Simulation summary

When PbO2 in Pnma is calculated with WC (remark: doubtful: the average over energy may be far from the value at the Fermi level itself, and can even change the other way), the density of states within about 0.4 eV of the Fermi level is 0.565 states/eV per atom.